Calculated properties

At the DFT (r2SCAN) level, Fe3CuS5 (space group Cc) shows a largest local moment of 3.38 μB and a spontaneous magnetization of 0.00 T.
At the r²SCAN+D4 level, SeOBrCl (space group P-1) shows a formation energy per atom of -0.46 eV atom⁻¹.